Crystal	System	Theory	Remark	Result
amorphous InGaZnO_x (In/Ga/Zn molar ratio 1/1/4)	O atom (of a hydroxyl; neighbours Zn at 1.98 Å (which has 5 O), Zn at 1.99 Å (4 O); H at 0.973 Å; 0.97 Å from the defect) at interstitial H (charge -1; as a hydroxyl; nearest metals Zn at 2.2 Å, Zn at 2.4 Å, Zn at 2.4 Å, Ga at 2.6 Å and In at 2.9 Å)	r2SCAN ΔSCF	a learned potential made the glass; it may ionize in a larger cell; metals trap two of the electrons, and in HSE06 such forms are almost never as stable as charge +1; without the cell's charged background, about 0.2 eV higher per unit of positive charge	O 1s core-level binding energy shift relative to the O average in the defect-free film 0.93 eV
Zn/Hf co-substituted wurtzite GaN with cation-site fractions of 16.7% Zn and 16.7% Hf	stress-free, one quasi-random Ga32Zn8Hf8N48 cell	r2SCAN+rVV10	not checked against measurements	static dielectric constant perpendicular to c at fixed strain 10.72; static dielectric tensor component ε<sub>33</sub> at fixed strain 13.39